Calculated properties

Calculations on the reaction Ru(tmm)(CO)3 → C7H5O3Ru* + H* (by C-H scission; Ru(tmm)(CO)3 = tricarbonyl(trimethylenemethane)ruthenium) at a full inhibitor layer of pivalic acid (bound by tBuCOOH → C5H9O2* + ½ H2; 3.8 per nm²), less one molecule per cell, on bare Ru(0001) surface (surface cell area 1.57 nm²) with r2SCAN+rVV10 (remark: the inhibitors move aside, over an unknown barrier) yield a reacting C-H distance at the transition state of 1.55 Å, a reacting H-Ru distance at the transition state of 1.66 Å and a reacting C-Ru distance at the transition state of 2.06 Å.
With r2SCAN+rVV10, we obtain for the reaction HfCp(NMe2)3 → C11H22HfN3* + H* (by C-H scission; HfCp(NMe2)3 = (cyclopentadienyl)tris(dimethylamido)hafnium) at a full inhibitor layer of benzaldehyde (bound by benzaldehyde → C7H5O* + ½ H2; 2.0 per nm²) on bare W(110) (1.48 nm² cell) (remark: an unconfirmed saddle) a reacting C-H distance at the transition state of 1.78 Å, a reacting H-W distance at the transition state of 1.93 Å and a reacting C-W distance at the transition state of 3.30 Å.
With r2SCAN+rVV10, we obtain for the reaction Hf(NMe2)4 → C8H23HfN4* + H* (by C-H scission; Hf(NMe2)4 = tetrakis(dimethylamido)hafnium) at a full inhibitor layer of aniline (bound by aniline → C6H6N* + ½ H2; 2.6 per nm²), less one molecule per cell, on bare Mo(110) surface (surface cell area 1.54 nm²) a reacting C-H distance at the transition state of 1.51 Å, a reacting H-Mo distance at the transition state of 1.91 Å and a reacting C-Mo distance at the transition state of 2.61 Å.